DFT results

| compound | space group | system | functional | result |
|---|---|---|---|---|
| KScS2 | R-3m | - | DFT-PBE | magnetic moment per atom 0.00 μB/atom |
| H7 N1 Si2 | P2_1, No. 4 | - | r2SCAN+D4 | average volume per atom 11.3 Å3/atom |
| Ba1 Ni4 O8 | R-3m, No. 166 | - | r2SCAN+U | average volume per atom 13.7 Å3/atom |
| B2 C1 Fe2 Y2 | C2/m, No. 12 | - | DFT-r2SCAN | largest atom-resolved magnetic moment 0.63 Bohr magnetons; μ0M 0.00 T; absolute DOS spin polarization at EF 0.0 %; FM stabilisation energy against the most favourable competing order -7 meV per magnetic atom |
| Na2 Pd1 S2 | Cmc2_1, No. 36 | - | DFT-r2SCAN | r2SCAN high-frequency relative permittivity 6.01 |
| Co1 Mn1 Se2 | P-3m1, No. 164 | element: Co | PBEsol+U+V (U and V by linear response) | highest PBEsol+U+V on-site magnetic moment 4.44 Bohr magnetons |
| Ba6 Dy3 Ga1 O12 | P2/c, No. 13 | - | DFT-HSE06 | ρ 7.03 g/cm³; energy above the convex hull of competing phases 45 meV per atom |
| Ca2 Ni5 O8 | Immm, No. 71 | - | PBE+U | heat of formation -1.42 eV atom⁻¹ |
| Cl3 Cs1 Ti1 | P6_3/mmc, No. 194 | - | r2SCAN+U+rVV10 | ρ 3.41 g/cm³; energy above the convex hull of competing phases -68 meV per atom |
| B2 Fe1 Ni1 | Pmn2_1, No. 31 | - | DFT-r2SCAN | incompressibility 255 GPa |
| Bi3 Br4 O4 Tl1 | Amm2, No. 38 | - | vdW-DF3-opt2 | magnetic moment per atom 0.00 μB/atom |
| Al2 C1 Mg1 S2 | P-3m1, No. 164 | - | DFT-PBE | magnetic moment per atom 0.00 μB/atom |
| Mo1 Nb1 O6 Sr2 | P2_1/c, No. 14 | pair: Mo Nb | PET-OMATPES, in a cluster expansion on structures that the potential relaxed and DFT didn't | order–disorder transition temperature from an MLIP-based cluster expansion 1640 K; onset temperature of the fully disordered phase (ML-potential cluster expansion) 1710 K; anti-site defect concentration at T = 1000 K (MLIP-trained CE) 1.9 %; chemical ordering energy from a cluster expansion fitted to a machine-learning potential 18 meV per atom |
| La3 O12 Ti4 | Im-3, No. 204 | - | DFT-PBE | ρ 5.50 g/cm³; energy above the convex hull of competing phases 23 meV per atom; atomisation energy per atom 7.00 eV atom⁻¹; electronic DOS g(EF) 0.24 per eV per atom |
| Mo1 Os3 | P6_3/mmc, No. 194 | - | DFT-r2SCAN | ρ 19.26 g/cm³; energy above the convex hull of competing phases -19 meV per atom; atomisation energy per atom 7.55 eV atom⁻¹; electronic DOS g(EF) 0.77 per eV per atom |
| LiYMgNiAl2 | Cmcm | - | DFT-PBE | magnetic moment per atom 0.00 μB/atom |
| alpha-TiNBr | Pmmn | - | r2SCAN+D4 | ρ 4.25 g/cm³ |
| Co1 H1 O2 | C2/m, No. 12 | - | DFT-r2SCAN | computed band gap 1.64 eV |
| full-Heusler Ru2TiSi | - | - | DFT-PBE | average volume per atom 13.5 Å3/atom |
| Cl1 In1 O1 | Pmmn, No. 59 | - | HSEsol | magnetic moment per atom 0.00 μB/atom |
| Hf1 Pt1 Sc1 | Fddd, No. 70 | - | DFT-PBE | heat of formation -0.79 eV atom⁻¹ |
| Rh2NbSb | I4/mmm | - | DFT-r2SCAN | heat of formation -0.41 eV atom⁻¹ |
| O5 Si1 Sr1 Zr1 | C2/c, No. 15 | - | DFT-HSE06 | computed minimum direct energy gap 6.16 eV |
| Ca2 Ga1 Ir3 | P6_3/mmc, No. 194 | - | DFT-r2SCAN | average volume per atom 17.8 Å3/atom |